Calculated properties

TiCu2Al (space group Fm-3m, No. 225), Re_Cu center, 12.5% Re; HSE06; near-Fermi-level density of states (DOS, window half-width ≈ 0.4 eV): 0.330 states/eV per atom
Fe3Al4 (space group C2/m, No. 12), Au_Fe center (next to 8 Al and 4 Fe), 5.56% Au; GGA-PBEsol; near-Fermi-level density of states (DOS, window half-width ≈ 0.4 eV): 0.603 states/eV per atom; near-EF spin polarization: -32.90 %; total spin magnetic moment of the cell: 27.27 Bohr magnetons; largest local spin magnetic moment μ_spin: 1.865 Bohr magnetons
PdNi7 (space group P4/mmm, No. 123), Cu_Ni center (site 2 of 4), 14.3% Cu; SCAN+rVV10; near-Fermi-level density of states (DOS, window half-width ≈ 0.4 eV): 1.085 states/eV per atom; near-EF spin polarization: -69.96 %; total spin magnetic moment of the cell: 4.563 Bohr magnetons; largest local spin magnetic moment μ_spin: 0.840 Bohr magnetons
La5P4S (space group C2/m), B substituting for P (site 1 of 2), 1 in 12; r²SCAN; near-Fermi-level density of states (DOS, window half-width ≈ 0.4 eV): 0.308 states/eV per atom
Ir4Mg2CdSi (space group Fmm2, No. 42); r2SCAN+SOC; near-Fermi-level density of states (DOS, window half-width ≈ 0.4 eV): 0.416 states/eV per atom
BaAgSi (space group Immm, No. 71), Si_Ag^0 center, 24-atom cell; GGA-PBEsol; near-Fermi-level density of states (DOS, window half-width ≈ 0.4 eV): 0.592 states/eV per atom
Zr6CuBi2 (space group P-62m, No. 189), Pb_Bi center, 16.7% Pb; vdW-DF3-opt2; near-Fermi-level density of states (DOS, window half-width ≈ 0.4 eV): 0.941 states/eV per atom
La5Ni5Cu2 (space group C2/m), Ca substituting for La (11-fold site), 1 in 15; r2SCAN+SOC; near-Fermi-level density of states (DOS, window half-width ≈ 0.4 eV): 0.657 states/eV per atom
Ta4AlGe (space group I422), Bi substituting for Ge, 1 in 4; HSE06; near-Fermi-level density of states (DOS, window half-width ≈ 0.4 eV): 0.457 states/eV per atom
NaZr2AsTe2 (space group R-3m); HSE06; near-Fermi-level density of states (DOS, window half-width ≈ 0.4 eV): 0.245 states/eV per atom
RbLiHgF6 (space group P312, No. 149), Hg_i^0 center, 27-atom cell; LDA; near-Fermi-level density of states (DOS, window half-width ≈ 0.4 eV): 0.429 states/eV per atom
Hf3FePt12 (space group P4/mmm, No. 123), V_Pt^0 center (site 5 of 5), 32-atom cell; r2SCAN+rVV10; near-Fermi-level density of states (DOS, window half-width ≈ 0.4 eV): 0.370 states/eV per atom; near-EF spin polarization: -16.48 %; total spin magnetic moment of the cell: 9.739 Bohr magnetons; largest local spin magnetic moment μ_spin: 3.696 Bohr magnetons
Ti7Co6 (space group R-3m, No. 166); r²SCAN; near-Fermi-level density of states (DOS, window half-width ≈ 0.4 eV): 1.033 states/eV per atom
MgZr6N (space group P-1, No. 2), V_Zr^0 center (14-fold site), 24-atom cell; GGA-PBEsol; near-Fermi-level density of states (DOS, window half-width ≈ 0.4 eV): 0.993 states/eV per atom
Hf6Al2N (space group Fm-3m, No. 225); r2SCAN-L; near-Fermi-level density of states (DOS, window half-width ≈ 0.4 eV): 0.778 states/eV per atom
Ba2YbReO6 (space group Fm-3m, No. 225), V_O^0 center, 40-atom cell; mBEEF; near-Fermi-level density of states (DOS, window half-width ≈ 0.4 eV): 0.581 states/eV per atom
Co2Sb2TeS (space group P2_1, No. 4); revTPSS (remark: doubtful: the average over energy may be far from the value at the Fermi level itself, and can even change the other way); near-Fermi-level density of states (DOS, window half-width ≈ 0.4 eV): 0.315 states/eV per atom
Ti2MnIr2NiAl2 (space group P-4m2, No. 115), Ru_Ir center (site 1 of 2), 1 in 8; HSE06; near-Fermi-level density of states (DOS, window half-width ≈ 0.4 eV): 0.239 states/eV per atom
BaMgAgGa (space group R3m, No. 160), Xe_i^0 center, 32-atom cell; BEEF-vdW; near-Fermi-level density of states (DOS, window half-width ≈ 0.4 eV): 0.591 states/eV per atom
TaNbSi2P2 (space group P4mm), neutral Si vacancy, 24-atom cell; GGA-PBEsol; near-Fermi-level density of states (DOS, window half-width ≈ 0.4 eV): 0.337 states/eV per atom
Sr6IrRh (space group Amm2), neutral Sr vacancy (site 3 of 4), 24-atom cell; r²SCAN; near-Fermi-level density of states (DOS, window half-width ≈ 0.4 eV): 0.571 states/eV per atom
La5CSe4 (space group I4, No. 79), Te_Se center, 1 in 12; GGA-PBEsol; near-Fermi-level density of states (DOS, window half-width ≈ 0.4 eV): 0.470 states/eV per atom
beta-TiCu4 (100), 4.5 Å film; r²SCAN; near-Fermi-level density of states (DOS, window half-width ≈ 0.4 eV): 0.593 states/eV per atom
L12 Fe3Pt (space group Pm-3m), As substituting for Fe, 1 in 24; r²SCAN (remark: doubtful: the cells may differ in a second way, such as a distortion that only some of them made, so their differences needn't come from the stated change); near-Fermi-level density of states (DOS, window half-width ≈ 0.4 eV): 0.715 states/eV per atom; near-EF spin polarization: -68.31 %; total spin magnetic moment of the cell: 71.31 Bohr magnetons; largest local spin magnetic moment μ_spin: 3.180 Bohr magnetons